DFT results

Within TASK, oxygen vacancy near the a-HfO₂/a-InGaZn₄O₇ interface (1.8 Å into the amorphous HfO2 from interface 1, at a site bonded to 3 Hf) (remark: one site in one model; shallow levels aren't counted; the defect moves or rebonds away from this site; a lower structure may be missing) is found to have a charge state stable throughout the band gap of amorphous InGaZn₄O₇ of 2 e.
an O vacancy near the interface of amorphous Al2O3 on amorphous InGaZn4O7 (2.1 Å into the amorphous Al2O3 from interface 2, at a site bonded to 3 Al) was studied in r2SCAN meta-GGA (remark: one site in one model; shallow levels aren't counted; a nearby site is lower; a lower state of another sort isn't counted; a lower structure may be missing), where its charge state stable throughout the band gap of amorphous InGaZn₄O₇ equals 2 e.